Relaxed structures from a DFT study of the aqueous cleavage of the Si-O bond of Si(OH)3-OGe(OH)3 (a cluster model of SiGe's oxide) by OH⁻ with N(CH3)4⁺; 3 further explicit waters, its parts already together

They can include metastable forms and fragments. Learned potentials proposed many of the starting structures.

The reactants' complex (4 C, 1 Ge, 25 H, 1 N, 11 O and 1 Si atoms, singlet), relaxed in B3LYP-D4 in a continuum of water:
43
pbc="F F F"
O -1.835 2.49 0.763
Ge -0.196 1.958 0.27
O -0.477 1.593 -1.452
O 1.087 3.057 0.606
O 0.04 0.374 1.098
Si 1.286 -0.533 1.621
O 0.765 -2.054 1.935
O 1.874 -0.006 3.05
O 2.466 -0.58 0.477
O 3.02 2.804 -1.156
C -1.157 -1.99 -1.337
N -2.575 -1.976 -0.848
C -2.591 -2.042 0.65
C -3.308 -3.157 -1.409
C -3.246 -0.712 -1.295
O 4.349 1.318 0.744
O 1.938 0.433 -2.125
O 2.646 2.534 2.617
H -1.819 2.998 1.589
H 0.321 1.132 -1.815
H 2.263 2.982 -0.507
H 0.275 -2.529 1.248
H 2.174 0.941 3.05
H 3.218 0.073 0.577
H 3.231 3.648 -1.58
H -0.676 -2.908 -0.981
H -1.167 -1.961 -2.433
H -0.645 -1.109 -0.939
H -2.045 -1.177 1.04
H -2.103 -2.973 0.961
H -3.635 -2.025 0.986
H -4.339 -3.135 -1.038
H -3.293 -3.088 -2.504
H -2.8 -4.07 -1.077
H -2.709 0.139 -0.862
H -4.286 -0.729 -0.947
H -3.21 -0.666 -2.39
H 4.054 1.885 -0.007
H 3.979 1.787 1.524
H 2.399 1.286 -1.953
H 2.081 -0.064 -1.291
H 2.641 3.251 3.268
H 2.005 2.803 1.873

The products' complex (4 C, 1 Ge, 25 H, 1 N, 11 O and 1 Si atoms, singlet), relaxed in B3LYP-D4 in a continuum of water:
43
pbc="F F F"
O 0.555 -1.005 -1.773
Ge 0.787 -2.136 -0.359
O 0.829 -3.797 -1.006
O 2.492 -1.974 0.169
O -0.425 -1.824 0.818
Si -2.364 0.669 -0.586
O -3.154 -0.636 -1.211
O -3.372 1.948 -0.403
O -1.192 1.112 -1.643
O -1.797 0.343 0.899
C 1.614 1.06 2.304
N 1.805 2.225 1.381
C 0.54 3.028 1.323
C 2.141 1.724 0.008
C 2.923 3.086 1.886
O -1.683 -1.872 -3.297
O -2.754 -2.875 0.239
O -1.72 -4.299 -1.922
H 1.363 -0.909 -2.302
H -0.066 -4.059 -1.345
H 2.656 -1.135 0.627
H -3.164 -1.458 -0.652
H -3.82 2.307 -1.182
H -0.489 0.431 -1.773
H -1.192 -0.48 0.926
H 2.551 0.493 2.346
H 0.807 0.432 1.91
H 1.353 1.442 3.298
H -0.264 2.377 0.966
H 0.692 3.868 0.635
H 0.316 3.394 2.332
H 1.318 1.096 -0.346
H 3.067 1.139 0.07
H 2.277 2.587 -0.654
H 2.662 3.442 2.89
H 3.838 2.483 1.92
H 3.048 3.932 1.2
H -2.32 -1.417 -2.706
H -0.819 -1.604 -2.92
H -1.848 -2.545 0.545
H -3.253 -3.106 1.036
H -2.192 -3.971 -1.125
H -1.745 -3.518 -2.525

An intermediate (4 C, 1 Ge, 25 H, 1 N, 11 O and 1 Si atoms, singlet), relaxed in B3LYP-D4 in a continuum of water:
43
pbc="F F F"
O -2.219 -0.351 -1.773
Ge -0.831 0.755 -1.903
O -1.448 2.262 -1.185
O -0.482 1.094 -3.621
O 0.541 0.062 -1.053
Si 2.189 0.737 -1.006
O 3.83 1.392 -0.885
O 2.367 0.042 0.518
O 1.495 2.276 -1.227
O 2.571 -0.198 -2.379
C -2.194 -0.231 1.801
N -1.169 0.302 2.755
C -1.844 0.759 4.013
C -0.451 1.458 2.123
C -0.186 -0.782 3.081
O 0.865 -1.233 -4.241
O -1.051 -2.69 -2.736
O 0.315 -2.522 -0.413
H 3.501 -0.138 -2.638
H -0.675 2.812 -0.962
H -0.019 0.309 -4.01
H 4.127 1.902 -1.652
H 3.25 0.194 0.882
H 2.133 3.002 -1.244
H 0.237 -1.829 -3.78
H -2.725 -1.057 2.287
H -2.89 0.578 1.549
H -1.682 -0.583 0.9
H -2.359 -0.097 4.464
H -2.563 1.546 3.756
H -1.079 1.149 4.696
H 0.019 1.108 1.199
H -1.184 2.243 1.907
H 0.307 1.821 2.827
H 0.56 -0.378 3.776
H -0.728 -1.615 3.543
H 0.295 -1.106 2.152
H 1.512 -0.951 -3.548
H 1.209 -2.896 -0.401
H -1.974 -1.234 -2.139
H -1.464 -3.542 -2.941
H -0.547 -2.82 -1.891
H 0.443 -1.551 -0.602
